First-principles data

We ran MS2 on YPt2Sb2 [I4/mmm] and found that its DOS within ~0.2 eV of E_F is 0.350 states/eV per atom. We ran LDA on Fe3AlB [Pm-3m] and found that its DOS within ~0.2 eV of E_F is 1.063 states/eV per atom, its spin polarization near the Fermi level is -34.65 % and its maximum local spin moment is 1.195 μB. We ran r2SCAN on B2 GdMg [Pm-3m] (remark: doubtful) and found that its DOS within ~0.2 eV of E_F is 0.668 states/eV per atom and its spin polarization near the Fermi level is -0.46 %. When CuSe [P4/nmm] is calculated with optB88-vdW, the DOS within ~0.2 eV of E_F is 0.686 states/eV per atom and the average Fermi velocity is 4.457 10⁵ m/s. We ran PBE on CuGaO2 [P3m1] and found that its DOS within ~0.2 eV of E_F is 0.424 states/eV per atom, its average Fermi velocity is 1.277 10⁵ m/s and its maximum local spin moment is 0.000 μB. When CsCl-type IrAl is calculated with r2SCAN (remark: doubtful), the DOS within ~0.2 eV of E_F is 0.240 states/eV per atom. We ran LDA on Pb2TiMnO6 [P4/mmm] (-2.4% uniaxial strain along [110], other dimensions held) and found that its DOS within ~0.2 eV of E_F is 0.150 states/eV per atom, its spin polarization near the Fermi level is 76.34 %, its maximum local spin moment is 2.513 μB, its strain energy per atom is 7.757 meV atom⁻¹ and its tension-positive uniaxial stress is -8.938 GPa. We ran PBE on an atomically thin sheet of Ti2Si2S4TeSe3 and found that its DOS within ~0.2 eV of E_F is 0.267 states/eV per atom. When Li2CuTlAs2 [R3m] (under 10 GPa) is calculated with LDA, the DOS within ~0.2 eV of E_F is 0.106 states/eV per atom. When ScZrCo4 [F-43m] is calculated with WC, the DOS within ~0.2 eV of E_F is 1.049 states/eV per atom. We ran PBEsol on NbN [Fm-3m] (at 3 GPa) and found that its DOS within ~0.2 eV of E_F is 0.467 states/eV per atom. When rock salt TaC is calculated with r2SCAN, the DOS within ~0.2 eV of E_F is 0.305 states/eV per atom and the average Fermi velocity is 9.982 10⁵ m/s. We ran LDA (VWN) on MnFePt2 [I-4m2] (-1.5% uniaxial strain along [001], other dimensions held) and found that its DOS within ~0.2 eV of E_F is 0.828 states/eV per atom, its average Fermi velocity is 2.827 10⁵ m/s, its spin polarization near the Fermi level is 56.45 % and its maximum local spin moment is 3.313 μB. When MoVS4 [P-6m2] is calculated with LDA, the DOS within ~0.2 eV of E_F is 0.512 states/eV per atom and the maximum local spin moment is 0.000 μB. We ran LDA on an atomically thin sheet of ZrSnS2Se2 and found that its DOS within ~0.2 eV of E_F is 0.171 states/eV per atom. When Pd3IrPt2Ge3 [Pm] (-1.5% biaxial strain in the (010) plane) is calculated with PBEsol, the DOS within ~0.2 eV of E_F is 0.320 states/eV per atom and the average in-plane stress (tensile positive) is -2.901 GPa.